DFT results

Crystal; Symmetry; Theory; Result
Ba4RhO6; No. 167; DFT (r2SCAN); "m_h* (ab plane) 3.3 m_e; c-axis hole effective mass 2.2 m_e"
Tl2CuNbS4; No. 70; r²SCAN+rVV10; "hole effective mass along the a axis 0.66 m_e; m_h* (∥ b) 0.94 m_e; c-axis hole effective mass 4.2 m_e"
C15H16O4S; No. 2; r²SCAN+rVV10; "hole mass 9° off the bc-plane normal 11 m_e; effective mass of holes at 2° to the b-axis 29 m_e"
HgI3; No. 5; r²SCAN+rVV10; "m* of holes at 4° from the c-axis 0.78 m_e; hole mass 4° off the bc-plane normal 2.2 m_e; m_h* (∥ b) 4.2 m_e"
KV2O4(SeO3); Pnma; r²SCAN+U; m_h* (∥ b) 21 m_e
(NH3OH)2SiF6·2H2O; No. 15; r²SCAN+rVV10; "m_h* (∥ b) 9.7 m_e; m* of holes at 9° from the c-axis 18 m_e"
NdBr3 (neodymium bromide); No. 63; r²SCAN+rVV10; "c-axis hole effective mass 0.43 m_e; m_h* (∥ b) 2.8 m_e; hole effective mass along the a axis 3.2 m_e"
NpNbO4; C2/c; DFT (r2SCAN); "m_h at 9° to [100] 7.0 m_e; effective hole mass along a direction tilted 9° from the normal to the a–b plane 14 m_e"
C24H30N6O6S2; No. 2; r²SCAN+rVV10; "m_h* (9° from b*) 3.6 m_e; m_h at 8° to [100] 10 m_e"
K3Sr2PaTe6; No. 12; r²SCAN+rVV10; "m_h* normal to the bc plane 1.8 m_e; m_h* (∥ b) 2.7 m_e; c-axis hole effective mass 6.9 m_e"
SrCaSn; No. 62; DFT (r2SCAN); "hole effective mass along the a axis 0.24 m_e; m_h* (∥ b) 1.7 m_e; c-axis hole effective mass 2.2 m_e"
KPbTiCl6; No. 9; r²SCAN+U+rVV10; m_h at 2° to [100] 4.5 m_e